| Compound | Symmetry | Case | Functional | Total spin moment m_s of the cell [μB] | Largest local magnetic moment (spin contribution) [μB] |
|---|---|---|---|---|---|
| rhombohedral Al₆C₃N₂ | R3̄m | Mn_Al center (next to 1 C and 3 N), site fraction 1/24 | DFT-LDA | 4.037 | 3.605 |